Calculated properties

Ba$_{2}$MgZnGe$_{2}$ (C2/m)
functional: HSE
density of states N(E) averaged over approximately E$_{F}$ ± 0.4 eV: 0.153 states/eV per atom

Ba$_{4}$ScNb$_{3}$O$_{12}$ (Im$\bar{3}$m), neutral B in an interstitial position, 40 atoms/cell
functional: r²SCAN
largest displacement magnitude among host-lattice atoms: 0.793 angstrom

B-Ta$_{2}$O$_{5}$(001) surface (C2/c), 5.4 Å slab
functional: HSE
electron affinity: 4.40 eV
measured: Ta2O5 (phase not stated): electron affinity = 3.3 eV

MoPt2-type WPt$_{2}$, Ag atom occupying a W lattice site, 1 in every 9 substituted
functional: GGA-PBEsol
density of states N(E) averaged over approximately E$_{F}$ ± 0.4 eV: 0.583 states/eV per atom

AgGa$_{6}$Sn (P4/mmm), Cu atom occupying an Ag lattice site, 1 in every 4 substituted
functional: r²SCAN
density of states N(E) averaged over approximately E$_{F}$ ± 0.4 eV: 0.348 states/eV per atom

CoS$_{2}$O$_{6}$F$_{2}$ (P$\bar{3}$), neutral F vacancy, 33 atoms/cell
functional: CAM-B3LYP
remark: doubtful
calculated largest gap near E$_{F}$: 5.856 eV

La$_{5}$Ge$_{2}$Te (Fmmm), neutral Ge vacancy, 32 atoms/cell
functional: BEEF-vdW
density of states N(E) averaged over approximately E$_{F}$ ± 0.4 eV: 1.235 states/eV per atom

InGa$_{7}$Te$_{3}$Se$_{5}$ (P3m1), S atom occupying a Se lattice site (site 3 of 5), 1 in every 15 substituted
functional: r2SCAN+D3(BJ)
a-axis lattice constant: 3.903 angstrom
cell length c: 33.04 angstrom
mean dopant–neighbour distance over the 3 closest atoms: 2.394 angstrom
change in cell volume per atom: -0.533 %

CdHgZn2Te4 (P-4m2)
functional: optB88-vdW
formation energy from the elements: -0.35 eV per atom

BaCa$_{2}$MgSe$_{4}$ (Cmcm), Te atom occupying a Se lattice site (next to 4 Ca), 1 in every 16 substituted
functional: B1WC
calculated largest gap near E$_{F}$: 2.703 eV
calculated electronic gap between occupied and empty levels: 2.703 eV

YAg$_{7}$Al$_{5}$ (C2), neutral Ag on the Al site (site 3 of 3), 26-atom host supercell, chemical potentials taken from the elemental phases
functional: HSE
remark: doubtful: it includes the strain energy of another functional's geometry
ΔE$_{f}$: 0.40 eV

MgRuGa, (100) film, about 10 Å thick (on the ordered crystal's own axes), with Al for the outermost Ga
functional: GGA-PBEsol
⟨d$_{NN}$⟩: 2.578 angstrom
vertical distance between the top and bottom atoms: 8.796 angstrom
distance from a substituent to the closest unsubstituted atom of the slab: 2.475 angstrom